First-principles data

We ran HSE on SrLa2Se4 (space group Pnma) and found that its calculated least direct gap is 2.22 eV and its calculated band gap with spin-orbit coupling is 2.15 eV.
When BaBiMgF7 (space group P21/c) is calculated with r²SCAN, the electrons per atom (filled shells, Ba 5p) is 6.0, the band centre from the valence band top (filled shells, Ba 5p) is -9.28 eV, the electrons per atom (filled shells, Bi 6s) is 1.9, the band centre from the valence band top (filled shells, Bi 6s) is -6.85 eV, the electrons per atom (filled shells, Bi 6p) is 1.0 and the band centre from the valence band top (filled shells, Bi 6p) is -3.80 eV.
When Y3HfSb5 (space group P63/mcm) is calculated with r²SCAN+rVV10, the unscreened plasma energy of free electrons is 3.20 eV, the least unscreened plasma energy over polarisations is 1.84 eV, the lowest plasmon is 15.63 eV, the sunlight absorbed by an opaque piece is 47 %, the daylight through a 10 nm film is 19 % and the width of hyperbolic range is 0.00 eV.
When Cr7Se8 (space group C2/m) is calculated with r²SCAN, the resistivity times mean free path along worst axis is 52.1 ×10⁻¹⁶ Ω m² and the spin polarisation of current is 100 %.
We ran r²SCAN on Y2MgSi2 (space group P4/mbm) (remark: metallic, and in good metals electrons carry most of the heat) and found that its bulk over shear modulus is 1.25, its longitudinal sound speed is 6.52 km/s, its transverse sound speed is 4.06 km/s, its mean sound speed is 4.48 km/s, its Debye temperature is 477 K and its minimum lattice thermal conductivity is 1.0 W/(m K).
When K4EuGe2Se6 (space group C2) is calculated with r²SCAN+rVV10, the mean Bader basin volume (K) is 21.7 Å³, the mean Bader basin volume (Eu) is 22.2 Å³, the mean Bader basin volume (Ge) is 17.1 Å³ and the mean Bader basin volume (Se) is 40.9 Å³.
When Nb2W3Mo2 (space group R-3m) is calculated with r²SCAN, the calculated band gap with spin-orbit coupling is 0.00 eV.
We ran r²SCAN+rVV10 on Cs2ZrI4Br2 (space group C2/m) and found that its calculated least direct gap with spin-orbit coupling is 2.10 eV.
We ran r²SCAN on Rb2K2RhO4 (space group C2/m) and found that its electrons per atom (filled shells, Rb 4p) is 5.9, its band centre from the valence band top (filled shells, Rb 4p) is -10.76 eV, its electrons per atom (filled shells, K 3p) is 5.9, its band centre from the valence band top (filled shells, K 3p) is -13.16 eV, its electrons per atom (filled shells, Rh 4d) is 7.0 and its band centre from the valence band top (filled shells, Rh 4d) is -3.30 eV.
When Cs2Li2ZrTe4 (space group C222) is calculated with r²SCAN+rVV10, the volume is 37 Å³/atom.
We ran r²SCAN+rVV10 on FeVSe2 (space group P-4m2) and found that its net moment is 0.2 μB/atom.
When Sr2Ru3O10 (space group P-1) is calculated with r²SCAN, the elastic constant (C44) is 51.4 GPa, the elastic constant (C55) is 52.7 GPa, the elastic constant (C66) is 16.7 GPa, the elastic constant (C14) is 1.4 GPa, the elastic constant (C15) is -0.3 GPa and the elastic constant (C16) is 2.0 GPa.
We ran r²SCAN on W2FeB2 (space group P4/mbm) and found that its log moment slope with log volume is 1.36 and its hydrostatic bulk modulus is 316 GPa.
When Ag4Au8Si (space group Pmm2) is calculated with r²SCAN, the permittivity at 633 nm (ε1) is -18 and the permittivity at 633 nm (ε2) is 7.8.
We ran r²SCAN+rVV10 on BaLaCl4 (space group C2/c) and found that its mean Bader basin volume (Ba) is 26.3 Å³, its mean Bader basin volume (La) is 21.9 Å³ and its mean Bader basin volume (Cl) is 31.0 Å³.
We ran r²SCAN+U on Rb3UCl7 (space group Cm) and found that its effective density of valence states at 300 K is 1.1e+21 per cm³, its distance to the next valence band of its spin is 0.08 eV and its distance to the valence top of the other spin is 0.41 eV.
We ran r²SCAN on Ru5CuSi4 (space group P4/mmm) and found that its mean Bader charge (Ru) is -0.72 e, its mean Bader charge (Cu) is 0.11 e and its mean Bader charge (Si) is 0.88 e.
We ran r²SCAN+U on LiLuCu2F8 (space group I422) and found that its volume is 11 Å³/atom.
When WCrIr2 (space group I4/mmm) is calculated with r²SCAN, the colour CIELAB (L*) is 81, the colour CIELAB (a*) is 0.00, the colour CIELAB (b*) is -1 and the colour CIELAB (C*) is 1.
When MnAl2Sb2(PO4)6 (space group R-3) is calculated with r²SCAN+U, the mean Bader charge (Mn) is 1.64 e, the mean Bader charge (Al) is 2.63 e, the mean Bader charge (Sb) is 3.29 e, the mean Bader charge (P) is 3.92 e and the mean Bader charge (O) is -1.54 e.
We ran r²SCAN on Mg3Cu4Ge4 (space group Immm) and found that its absorption of a small sphere in water (400 to 700 nm) is 14 μm²/μm³ and its absorption of a small sphere in water (700 to 1350 nm) is 5.7 μm²/μm³.
We ran r²SCAN on Y5Sn4 (space group P63/mcm) and found that its volume is 28 Å³/atom.
When C15H15Cl2N3O4 (space group P-1) is calculated with r²SCAN+rVV10, the volume is 10 Å³/atom.
We ran r²SCAN on YAgW2O8 (space group P2/c) and found that its electron density of states mass is 3.6 m_e, its effective density of conduction states at 300 K is 1.7e+20 per cm³, its distance to the next conduction band is 0.05 eV, its hole mass is 2.9 m_e, its hole density of states mass is 3.4 m_e and its effective density of valence states at 300 K is 1.6e+20 per cm³.